## triclinic Al1 Lu1 Nb2 O8 [P1]
rVV10 results
calculated largest E_g near the Fermi energy: 3.261 eV
calculated electronic gap between occupied and empty levels: 3.261 eV

## hexagonal Co2 Ni1 Pd1 (11-20) [P-6m2], t_film = 7.7 Å
PBEsol results
average nearest-neighbor distance ⟨d_NN⟩: 2.394 angstrom
z_max − z_min of the slab's atomic positions: 6.915 angstrom
separation of the closest pair of atoms: 2.322 angstrom

## SnGe12Si3 [Pm], P substituting for Ge (site 12 of 12), 1 in 24
PBEsol results
substitution energy: 0.0 eV

## cubic F6 Fr1 Mn1 Rb1 (110) [F-43m], t_film = 12.5 Å
PBEsol results
maximum local spin moment: 2.485 μ_B

## monoclinic C1 Si5 [P2/m], neutral Si vacancy defect (Vac_Si) (site 3 of 5), cell size N_atoms = 24
TM results
N(E) within ~0.4 eV of E_F: 0.190 states/eV per atom

## BaMg6Ag4 [P-6m2], Al substituting for Mg (11-fold site), 1 in 18
WC results
N(E) within ~0.4 eV of E_F: 0.516 states/eV per atom

## BeCN2 [I-4m2]
PBEsol results
polycrystalline shear modulus in the Voigt-Reuss-Hill approximation: 35.98 GPa
VRH Young's modulus: 98.31 GPa
elastic stiffness coefficient c11: 208.5 GPa
elastic stiffness coefficient c12: 9.06 GPa
elastic stiffness coefficient c13: 84.74 GPa

## tetragonal C1 Ti1 V1 (110) [I4_1md], t_film = 4.3 Å
PBEsol results
E_vac − E_F: 4.1 eV

## La2BiO2 [I4/mmm]
r2SCAN+rVV10 results
N(E) within ~0.4 eV of E_F: 0.165 states/eV per atom

## monoclinic Ca2 N1 Sb1 Zn1 [P2_1/m]
HSE06 results
E_f: -0.8 eV/atom

## HfTiMoCu [P4mm]
r2SCAN+SOC results
E_f: -0.1 eV/atom

## TaFeRhZn [F-43m], (110) surface, 4.2 Å film
PBEsol results
γ_surf: 2.4 J/m^2

## tetragonal Al1 Cu3 Ga4 La2 [P-4m2], neutral antisite La on the Ga sublattice (La_Ga) (site 1 of 3), cell size N_atoms = 30
PBEsol results
N(E) within ~0.4 eV of E_F: 0.459 states/eV per atom

## 9R-BaRuO3 [R-3m]
PBEsol results
N(E) within ~0.4 eV of E_F: 0.589 states/eV per atom

## tetragonal Au1 Nb1 Rh1 [I4mm]
PET-MAD-S 1.6 (machine-learned potential) results
remark: without LO-TO splitting
highest Γ-point phonon frequency: 205 cm-1

## monoclinic Ga3 In1 P3 Sb1 [Pm], Cd at the In position (Cd_In), 1/4 substitution
PBEsol results
calculated electronic gap between occupied and empty levels: 0.000 eV